crystal	symmetry	system	functional	remark	result
pristine Mo(110)	-	band of the C-H stretch of CH2 bonded to two Mo and N (the lower in wavenumber of 2 such; one mode per cell) at the reacting site after the step NMe2* → MeN=CH2* + H* (earlier: NMe2 is adsorbed alone), computational cell 1.1 nm² in area	r2SCAN+rVV10	such values missed their lab check in r2SCAN+rVV10; the product may have lower forms	wave number (harmonic) 2384 cm^-1; anharmonic wavenumber ν̃_anh (Morse approximation) 2247 cm^-1; harmonic vibrational frequency upon H-to-D isotopic substitution 1742 cm^-1
indium zinc oxide (amorphous, 1 In per 3 Zn)	-	O atom (bonded to 1 In and 3 Zn; 3.66 Å from the defect) at interstitial H (charge -1; as a hydroxyl; nearest metals Zn at 2.4 Å, Zn at 2.9 Å, In at 2.9 Å, Zn at 2.9 Å and In at 3.0 Å)	LAK on r2SCAN geometries	such values missed their lab check; a learned potential made the glass; it may ionize in a larger cell; metals trap two of the electrons, and in HSE06 such forms are almost never as stable as charge +1; includes a lasting rearrangement of the glass	¹⁷O quadrupole coupling C_Q (eQV_zz/h) -1.46 MHz
fluorinated wurtzite ZnO(10-10) with 11.9 F per nm²	-	surface F atom (bonded to Zn, and to Hf of the adsorbate; 0.3 Å below the adsorbate-free surface's top heavy atom) beside intact adsorbed HfCl4, adsorbed at an areal density of 0.75/nm²	r2SCAN+rVV10	the surface is metastable, as it has a lower form; at best metastable, as a reacted form is lower; a bond of the surface opens	F–Zn bond length 2.14 Å; F(surface)-Hf(adsorbate) bond distance 2.09 Å
fluorinated rutile TiO2(110), with 5.2 terminal F and 5.2 bridging F per nm²	-	O atom (bonded to H and C, and to Ti of the surface; donating an H bond to F) of intact adsorbed MeOH, coverage 0.87 per nm²	r2SCAN on r2SCAN+rVV10 geometries	one of several forms of this termination; the surface is metastable, as it has a lower form	Bader charge on O in the ground state -1.19 e; Bader charge of O with the core hole (hole charge included) -0.76 e; Bader electrons gained by the adsorbate upon core-hole creation (overestimates the charge transfer) 0.23
hydroxylated monoclinic HfO2(001) surface (7.6 bridging OH/nm²)	-	N atom (bonded to 3 H, and to Hf of the surface; donating an H bond to O) of intact adsorbed NH3, adsorbed at an areal density of 0.95/nm²	HSE06 ΔSCF on r2SCAN+rVV10 geometries	not checked against measurements	N 1s XPS peak shift in binding energy, referenced to N with 3 bonded H neighbours in NH3 vapour -0.21 eV
near-interface O vacancy in SiO2/Si(111)	-	within a-SiO2, 2.4 Å beyond interface 1, first shell of 2 Si	HSE06	one site in one model; a metastable level; the carrier is trapped on other atoms nearby; its rebonding leaves an atom further out short of a bond; this method missed its lab check	mass-weighted displacement ΔQ between charge states +2 and +1 2.2 amu^½ Å
the gas-phase ion-pair formation e⁻ + Bi(NMe2)3 → Bi(NMe2)2⁻ + NMe2⁺ (rearranged) + e⁻	-	-	PBE0-D3(BJ)//ωB97X-D3(BJ)	not checked against measurements	minimum energy thermochemically required for the reaction at 0 K 6.49 eV
polar orthorhombic (Pca21) ZrO2 with Ti on 12.5% of the cation sites	-	(001)-oriented film at 0% epitaxial strain, biaxial, one Zr28Ti4O64 special quasirandom structure, uniform switching through the t-phase	PBEsol	not checked against measurements	polarization reversal barrier 37.7 meV per formula unit; energy of the switched state relative to the initial state, with the dopant sites unchanged 3.5 meV per formula unit; switched charge density along c divided by two (Ps) 53.2 μC/cm2
α-quartz SiO2	P3221, #154	defect pair of a Si vacancy and As incorporated on the Si sublattice (V_Si–As_Si), lowest-energy configuration for each charge state	HSE06	depends on the cell's size; not checked against measurements	charge-state +1 relaxation volume, Fermi level pinned to the valence band edge -33.5 Å^3; relaxation volume for q = +1, EF at the CBM -16.7 Å^3
Si-Si bond oxidation by peracetic acid in water (Si cluster model SiF3-Si(OH)3)	-	microsolvated by 3 additional H2O, c(etchant) = 1 mol/L, oxidation in multiple steps	PBE0-D3(BJ)/SMD//B3LYP-D4	this method missed its lab check	Gibbs free energy barrier at 25 °C (largest rise from the reactants or any preceding minimum) 22.8 kJ/mol; log10(k_Eyring/s⁻¹) per bond at 25 °C with 1 mol/L etchant 8.8
amorphous In-Ga-Zn oxide (In:Ga:Zn = 1:1:2)	-	O atom (bonded to 1 In, 1 Ga and 1 Zn; 3.37 Å from the defect) at an O vacancy (charge +2; the missing O was bonded to 1 Ga and 2 Zn; nearest metals Zn at 2.4 Å, Zn at 2.5 Å, Ga at 3.0 Å, Zn at 3.1 Å and Ga at 3.3 Å)	HSE06 on r2SCAN geometries	such values missed their lab check; a learned potential made the glass	¹⁷O quadrupole coupling C_Q (eQV_zz/h) 4.89 MHz
extra Ni atom in amorphous SiOₓ with x = 1.75	-	q = +2, ensemble mean over amorphous models, lowest-energy site in each	r²SCAN	the glass is a bond-switching model	total magnetization 2 Bohr magnetons
InAlP2	P-4m2, #115	Cr incorporated on the In sublattice (Cr_In)	r²SCAN	-	local magnetic moment on the Cr atom in charge state -1, within its PAW sphere 3.20 Bohr magnetons; local magnetic moment on the Cr atom in charge state -2, within its PAW sphere 3.48 Bohr magnetons
amorphous Ti48Si12C40	-	melt-quenched	PBEsol	some light atoms bonded to each other; a learned potential made the glass	typical Si–Si nearest-neighbor distance 2.45 Å; typical separation between each Si atom and its closest C atom 1.95 Å; typical separation between each Si atom and its closest Ti atom 2.52 Å; typical C–C nearest-neighbor distance 1.98 Å; typical separation between each C atom and its closest Ti atom 2.08 Å; typical Ti–Ti nearest-neighbor distance 2.78 Å
Hf-N cleavage by aqueous HF2⁻ etchant on surface-oxidized Hf nitride (surface cluster model HfF3-NHHf(OH)3)	-	1 M etchant, 3 more waters treated explicitly, bond from the metal to the incoming group forms first	PBE0-D3(BJ)/SMD//B3LYP-D4	this method missed its lab check; includes the metal's uptake of water; the metal may hold too few waters; forms with a further bridge, which can be much lower, were left out	free energy of the product complex with respect to the isolated reactants at 25 °C -298.2 kJ/mol
gallium zinc oxide (amorphous, 1 Ga per 1 Zn)	-	O atom (bonded to 2 Ga and 2 Zn; 3.21 Å from the defect) at an O vacancy (charge +2; the missing O was bonded to 1 Ga and 2 Zn; nearest metals Ga at 2.3 Å, Zn at 2.4 Å, Zn at 2.9 Å, Ga at 2.9 Å and Ga at 3.1 Å)	HSE06 on r2SCAN geometries	such values missed their lab check; a learned potential made the glass	¹⁷O quadrupole coupling C_Q (eQV_zz/h) 3.49 MHz
Ru-for-N substitution in a suspended h-BN monolayer	-	-	HSE06	such sites, shapes and spins missed their lab check	total magnetic moment (spin only) in charge state -1 0.0 Bohr magnetons; Ru–B bond length to the nearest neighbor (q = -1) 1.93 Å; Bader partial charge on the Ru atom, cell charge -1 -0.78 e
bare, unpassivated (001) surface of the C54 polymorph of TiSi2	-	B atom (bonded to 3 H, and to Si and 2 Ti of the surface) of intact adsorbed BH3, adsorbed at an areal density of 0.64/nm²	r2SCAN on r2SCAN+rVV10 geometries	the thin slab distorts; the surface is metastable, as it has a lower form; a bond of the surface opens	Bader charge on B in the ground state 0.88 e; Bader charge of B with the core hole (hole charge included) -0.72 e; Bader electrons gained by the adsorbate upon core-hole creation (overestimates the charge transfer) 0.87
periclase (MgO)	-	Fe interstitial defect (Fe_i), +3 charge state with 5 unpaired e⁻	r²SCAN	-	Fe–O distance to the 4 nearest O neighbors 1.82 Å; longitudinal force constant ΦL(Fe–O) for the 4 O atoms nearest to Fe 18.0 eV/Å²; Fe–Mg distance to the 4 nearest Mg neighbors 2.33 Å; longitudinal force constant ΦL(Fe–Mg) for the 4 Mg atoms nearest to Fe 8.7 eV/Å²
C_i near SiO2/4H-SiC on the polar (0001) and (0001̄) faces (model 3)	-	distance 0.6 Å into a-SiO2 from interface 2 with C-face 4H-SiC (000-1), bonding: 1 C + 1 O (q = +2), 1 C + 1 H + 1 O + 1 Si (q = -2)	HSE06	one site in one model; includes a wider rearrangement of the stack; this method missed its lab check	+2/0 CTL referenced to the 4H-SiC VBM 0.65 eV; E_CBM − ε(+2/0) in 4H-SiC 2.49 eV; E(+2/0) − EV, with EV of amorphous SiO2 3.27 eV; energy from the +2/0 transition level up to the amorphous SiO2 CBM 4.21 eV
rock-salt CaO with 8 Be for Ca in 16 formula units	-	one quasi-random cell, stress-free, space group P1, pseudocubic axes a ≤ b ≤ c	r2SCAN+rVV10	this method missed its lab check; the rock-salt cell is probably only metastable; the rock-salt cell is partly reconstructed	a-axis soft-mode frequency 122 cm^-1; polar soft-mode frequency ωSM along b 122 cm^-1; soft-mode frequency (E ∥ c) 275 cm^-1; soft-mode dielectric strength normalised to the sum over all polar phonons (E ∥ a) 0.10; Δε_soft/ε_ion along b 0.10; soft-mode fraction of the ionic dielectric constant along c 0.06
SnSSe (S-Sn-Se from the bottom) on SnSe2 bilayer with the top layer displaced halfway from the AbC AbC toward the AbC BcA stacking	-	site letters run upward, cations lowercase and anions uppercase, layers constrained to equal in-plane lattice constants	HSE06-D3(BJ) on r2SCAN+rVV10 geometries	not checked against measurements	electrostatic potential offset between vacuum plateaus (top minus bottom) 287.7 mV
CCCC(CF2)O on the Al/Cu-terminated η2-CuAl(001) surface, with a the longest and b the shortest cell axis	-	-	rev-vdW-DF2	this method missed its lab check	formation energy with CH4(g), H2O(g), HF(g) and H2(g) as reference species 8.71 eV
cubic GaP	-	Si incorporated on the P sublattice (Si_P), charge 0, spin 1/2, about Cs symmetry, nucleus: P with 4 Ga at 2.36 to 2.37 Å, 3.88 Å from the atom with the most spin, mean of 2 alike	r2SCAN on HSE06 geometries	probably depends on the cell's size; sensitive to the k-mesh	Voronoi spin population of the atom 0.043 electrons